First-principles data

[binary-encounter-Bethe (BEB) theory on G0W0 levels//ωB97X-D3(BJ)] gaseous Mo(CO)5(PH3), name: pentacarbonyl(phosphine)molybdenum (remark: not checked against measurements): total cross section for ionization by electron impact at 8 eV = 0.0511 Å², total cross section for ionization by electron impact at 10 eV = 1.16 Å², total cross section for ionization by electron impact at 12 eV = 2.25 Å², total cross section for ionization by electron impact at 15 eV = 4.06 Å², total cross section for ionization by electron impact at 20 eV = 9.23 Å², total cross section for ionization by electron impact at 30 eV = 17.3 Å²